According to GGA-PBEsol, cubic NbAlBa2O6 in Fm-3m (+3% uniaxial deformation along [111], cell otherwise fixed) has a lowest ω_opt(Γ) (< 0 if imaginary) of 118.9 cm⁻¹, an ε∞ (isotropic average) of 4.943, an orientationally averaged refractive index in the long-wavelength limit of 2.223 and a Δn (ne − no) of 0.011.

At the MS2 level, Na4SSe in P4/mmm shows a formation enthalpy of -1.16 eV per atom.

At the GGA-PBEsol level, tetragonal GaRhPdTi in I-4m2 shows a bulk modulus of 200 GPa.

At the HSE level, L10 IrTa shows a N(E) within ~0.2 eV of EF of 0.606 states/eV per atom, a mean carrier speed at the Fermi energy of 7.499 10⁵ m/s, a G_Hill of 119.5 GPa, a VRH-averaged elastic modulus E of 316.9 GPa, a second-order elastic constant C11 of 473.6 GPa and a second-order elastic constant C12 of 207.6 GPa.

According to HSE12, trigonal Ga2Ag2LaSr in P-3m1 (uniaxial strain ε = +2.4% along [11-20]) has a lowest ω_opt(Γ) (< 0 if imaginary) of 71.96 cm⁻¹.

At the HISS level, tetragonal Ga6InAs7 in I-4m2 shows a theoretical band gap of 1.50 eV.

At the GW (G₀W₀@HSE06) level, tetragonal AlGa3In4As8 in P-4m2 shows a theoretical band gap of 1.07 eV.

At the HSEsol level, tetragonal Ca3BN3 in P4/mmm shows a lowest ω_opt(Γ) (< 0 if imaginary) of 108.6 cm⁻¹.

According to r²SCAN+SOC, rhombohedral In4AsSb3 in R3m has a volume of 33.5 Å^3/atom.

According to rVV10, monoclinic Al3Ga2O8 in C2/m (remark: doubtful: it includes the strain energy of another functional's geometry) has a formation enthalpy of -2.55 eV per atom.

At the PET-MAD-S 1.6 (machine-learned potential) level, BaHfIrAl in F-43m shows a volume of 20.3 Å^3/atom.

According to r²SCAN, trigonal AlGaN2 in P3m1 (remark: doubtful: two programs disagree under PBEsol) has a directionally averaged lattice thermal conductivity κL at 300 K of 191.3 W/m·K, a lattice thermal conductivity κL along c at 300 K of 139.5 W/m·K and an average lattice thermal conductivity of the isotopically pure crystal at 300 K of 205.9 W/m·K.

At the GGA-PBEsol level, orthorhombic VZr2B4 in Immm (remark: without LO-TO splitting) shows a highest-frequency Γ mode without LO–TO splitting of 888 cm⁻¹.

According to PET-OMat-S (machine-learned potential), rhombohedral In7P2As2Sb3 in R3m (remark: without LO-TO splitting) has a highest-frequency Γ mode without LO–TO splitting of 285 cm⁻¹.

According to GGA-PBEsol, cubic NiNb3 in Pm-3n has a volume of 15.9 Å^3/atom.

At the r²SCAN+rVV10 level, 1T-MnSe2 in P-3m1 shows an a-axis length of 3.572 Å, a lattice constant c of 5.664 Å, a crystallographic density Dx of 5.648 g/cm^3, an average nearest-neighbor distance of 2.486 Å, a minimum first-shell distance around Se of 2.486 Å and a longest Se–neighbour distance in the first coordination sphere of 2.486 Å.